DFT results

[PBEsol on HSE06 geometries] wurtzite GaN (space group P63mc), Mo on Ga's site, charge +2, spin 1/2, about Cs symmetry, nucleus: Ga with 4 N at 1.91 to 2.02 Å, 3.25 Å from the atom with the most spin, mean of 2 alike (remark: the isotropic part lacks core polarization): ⁶⁹Ga isotropic hyperfine coupling = 78.4 MHz, Ga-69 dipolar hyperfine constant A_dip (A∥ = A_iso + 2A_dip) = 5.19 MHz
[DD-PBE0 on HSE06 geometries] beta-Ga2O3 (space group C2/m), Be on Ga's site next to Li on Ga's site, charge 0, spin 1/2, on the Ga site with 4 O at a mean 1.84 Å and the Ga site with 4 O at a mean 1.84 Å, about C1 symmetry, nucleus: Ga with 6 O at 1.94 to 2.08 Å, 1.96 Å from the atom with the most spin (remark: the isotropic part lacks core polarization): ⁶⁹Ga isotropic hyperfine coupling = -59.7 MHz, Ga-69 dipolar hyperfine constant A_dip (A∥ = A_iso + 2A_dip) = 0.53 MHz
[PBEsol on HSE06 geometries] cubic GaAs, Sn_Ga-V_As pair, charge +1, spin 1/2, about Cs symmetry, nucleus: Ga with 3 As at 2.48 to 2.50 Å, with the most spin (remark: this charge is never the stable one; the isotropic part lacks core polarization): ⁶⁹Ga isotropic hyperfine coupling = 1699 MHz, Ga-69 dipolar hyperfine constant A_dip (A∥ = A_iso + 2A_dip) = 52.6 MHz
[PBEsol on HSE06 geometries] zinc-blende GaP (space group F-43m), Ru on Ga's site, charge -1, spin 1, about C3v symmetry, nucleus: Ga with 4 P at 2.37 to 2.38 Å, 3.84 Å from the atom with the most spin, mean of 3 alike (remark: the ground state is unsure; the isotropic part lacks core polarization): ⁶⁹Ga isotropic hyperfine coupling = 67.3 MHz, Ga-69 dipolar hyperfine constant A_dip (A∥ = A_iso + 2A_dip) = 2.08 MHz
[DD-PBE0 on HSE06 geometries] α-Al2O3 (space group R-3c), Ga_Al-Si_Al pair, charge 0, spin 1/2, about C3 symmetry, nucleus: Ga with 3 O at 1.96 Å, part of the defect and with the most spin (remark: this charge is never the stable one; the isotropic part lacks core polarization): ⁶⁹Ga isotropic hyperfine coupling = 9267 MHz, Ga-69 dipolar hyperfine constant A_dip (A∥ = A_iso + 2A_dip) = 7.41 MHz